* C10H10Cl4N2Pt (space group C2/m, monoclinic): DD-r2SCANH computed band-gap energy 3.18 eV
* borazine (BNH2), at 2 GPa: HSE06+D3(BJ) computed band-gap energy 6.02 eV
* Mo4Nb2W (space group R3m, rhombohedral): r2SCAN+SOC computed band-gap energy 0.00 eV
* GaInRb2As2O (space group Cm, monoclinic), at 4 GPa: WC computed band-gap energy 1.18 eV
* CsRb3Ir2Sb4 (space group Amm2): PBEsol (remark: doubtful: the gap is so narrow that the bands may be crossed or inverted) computed band-gap energy 0.06 eV
* Al2AuAg7Sb (space group Cm, monoclinic): WC computed band-gap energy 0.00 eV
* TaScS4 (space group P2/m, monoclinic): LDA computed band-gap energy 0.00 eV
* CdAu2SiS3Se (space group Cm, monoclinic): r2SCANh computed band-gap energy 1.64 eV
* GaKGeO4 (space group I-4, tetragonal), -2% uniaxial strain along [110]: PBEsol computed band-gap energy 2.14 eV
* C7H6N4O (space group P-1, triclinic): HSE06+D3 computed band-gap energy 3.12 eV
* Li3SeH (space group Pm-3m, cubic): mTASK computed band-gap energy 6.80 eV
* C6H4BrNO (space group P21/c, monoclinic), at 2 GPa: r2SCAN+D3(BJ)-ATM computed band-gap energy 2.80 eV